Calculated properties

amorphous SiO2 surface bearing 4.1 OH groups per nm², Mo(CO)6 adsorbed on a full inhibitor layer of butanoic acid (bound by nPrCOOH + OH* → C4H7O2* + H2O; 3.4 per nm²), less one molecule per cell,, 1.45 nm² cell
functional: rev-vdW-DF2//r2SCAN+rVV10
remark: not checked against measurements; one patch of a glass that a learned potential made; the slab has a lower form
molecular adsorption energy (negative if bound): -0.62 eV